compound  space group  system  method  remark  surface energy [J/m²]
YSeF  P63/mmc  (11-20) surface, 3.9 Å film  r2SCAN  -  0.4
AlTiLaGe2(100) slab  No. 119  8.1 Å film  r2SCAN  -  1.4
SnZr2(001) slab  No. 139  14.3 Å film  PET-MAD-S 1.6 (machine-learned potential)  -  2.2
Ir4Sc2Mg2B(101) slab  No. 139  9.4 Å film  HSE06  doubtful: it includes the strain energy of another functional's geometry  1.7
La3Sb  Pm-3m  (311) surface, 8.9 Å film  r2SCAN+SOC  doubtful: it includes the strain energy of another functional's geometry  0.8
Zn3TiSc2(101) slab  No. 123  12.3 Å film  PET-MAD-S 1.6 (machine-learned potential)  -  1.8
Ga4YMg2(001) slab  No. 15  5.7 Å film  HSE06  doubtful: it includes the strain energy of another functional's geometry  0.9
BiSrLi(100) slab  No. 62  12.1 Å film  PBEsol  doubtful: the cells may differ in a second way, such as a distortion that only some of them made, so their differences needn't come from the stated change  0.8
ordered Ba0.5Ca0.5O(010) slab  No. 62  3.7 Å film  r2SCAN  -  0.6
NiPtSr2O6(11-20) slab  No. 148  8.3 Å film  r2SCAN  -  1.2
VZr2N2(110) slab  No. 12  8.2 Å film  LDA  doubtful: it includes the strain energy of another functional's geometry  3.0
NiRh(100) slab  No. 141  3.6 Å film  HSE06  doubtful: it includes the strain energy of another functional's geometry  1.3
PtKF6(11-20) slab  No. 166  3.8 Å film  PBEsol  -  0.1
Ni3PdPt2(11-20) slab  No. 156  8.0 Å film  PET-OMat-S (machine-learned potential)  -  2.0
Ga2Au5Ge2(110) slab  No. 12  10.5 Å film  HSE06  doubtful: it includes the strain energy of another functional's geometry  0.5
Zn4Mg5(100) slab  No. 139  13.1 Å film  PET-MAD-S 1.6 (machine-learned potential)  -  0.8